Calculated properties

At the LDA (VWN) level, WBiI in P-6m2 shows a N(E) within ~0.2 eV of EF of 0.979 states/eV per atom. At the DFT-r2SCAN level, NbWS4 in Cmmm shows a N(E) within ~0.2 eV of EF of 0.590 states/eV per atom. At the DFT-PBEsol level, half-Heusler LuAuSn (at 2 GPa) shows a N(E) within ~0.2 eV of EF of 0.066 states/eV per atom. At the DFT-PBEsol level, IrNiGe in P63/mmc shows a N(E) within ~0.2 eV of EF of 0.563 states/eV per atom.